Computed values

## Si-O• centre near the interface of SiO₂ on Si(110), model 2, 3.6 Å into the amorphous SiO₂ from interface 2, E_F at the VBM of Si, vs. H₂ molecules
DFT-r2SCAN results
remark: one site in one model; not checked against measurements
ΔE_f (q = -1) from the H-terminated site: 2.47 eV